Calculated properties

Sr2Cu4AlGe3 (No. 21) by SOGGA => density of electronic states g(E) within roughly 0.4 eV on either side of the Fermi level 0.422 states/eV per atom
ordered Ba0.5Sr0.5Au2 (No. 191), neutral missing Sr atom, 24-atom host supercell by r2SCAN+D4 => density of electronic states g(E) within roughly 0.4 eV on either side of the Fermi level 0.257 states/eV per atom